- La2Ag2Ti3O10 (space group I4/mmm): r2SCAN+SOC valence spin splitting 0.00 meV, valence spin splitting coefficient α 0.00 eV Å, conduction spin splitting 0.00 meV, conduction spin splitting coefficient α 0.00 eV Å
- monoclinic Ge1 La1 Te3 (space group P21/c): r2SCAN+SOC valence spin splitting 0.00 meV, valence spin splitting coefficient α 0.00 eV Å, conduction spin splitting 0.00 meV, conduction spin splitting coefficient α 0.00 eV Å
- monoclinic Ba2 Ga1 P1 Si1 (space group P21/m): r2SCAN+SOC valence spin splitting 0.00 meV, valence spin splitting coefficient α 0.00 eV Å, conduction spin splitting 0.00 meV, conduction spin splitting coefficient α 0.00 eV Å
- monoclinic Ca1 Cl8 Ge3 (space group Cm): r2SCAN+SOC valence spin splitting 4 meV, conduction spin splitting 14 meV, conduction spin splitting coefficient α 0.12 eV Å